| crystal | symmetry | system | theory | remark | result |
|---|---|---|---|---|---|
| CuPtTiMg | F-43m | - | r2SCAN+SOC | - | V/N 15.0 Å³ per atom |
| Hg2Mg2S3Se | P3m1 | using the Mg2Cd2S3Se cell parameters | HSE | - | lowest q = 0 optical phonon frequency ν_opt (minus sign if imaginary) 23.41 cm⁻¹ |
| In3Al3Fe4Mn2 | I4/mmm | - | GGA-PBEsol | doubtful: it relaxed to a cell whose proportions differ from the given one's by over 8%; without LO-TO splitting | maximum zone-center phonon frequency (no LO-TO splitting) 305 cm⁻¹ |
| ZnPtCaSr | F-43m | - | r²SCAN | - | formation energy -0.49 eV atom⁻¹ |
| Zn2Pb3SeSTe3 | Cm | - | GGA-PBEsol | - | formation energy -0.34 eV atom⁻¹ |
| Ir3Mg | Imm2 | under biaxial strain of -0.75% in the (001) plane | PET-OMat-S (machine-learned potential) | - | strain-induced change in total energy 2.506 meV atom⁻¹; mean biaxial stress (tension positive) -3.658 GPa |
| Ba3SrNb2O9 | P-3m1 | -1.5% biaxial strain in the (10-10) plane | SevenNet-0 (machine-learned potential) | without LO-TO splitting | maximum zone-center phonon frequency (no LO-TO splitting) 798 cm⁻¹ |
| La2GaZn2Ge | P-6m2 | - | HSEsol+SOC | - | calculated VBM–CBM gap 0.00 eV |